First-principles data

Within MS2, orthorhombic Ta-Al compound Ta₃Al₅ [Cmmm, #65] is found to have a ΔHf of -0.22 eV/atom.

Within DFT (r2SCAN), orthorhombic Au-Ag compound Au₃Ag [Cmmm, #65] is found to have a lattice constant a of 5.829 Å, a b lattice parameter of 8.174 Å, a cell parameter along the c axis of 2.929 Å, a mass density of 16.63 g/cm³ and a ⟨dNN⟩ of 2.906 Å.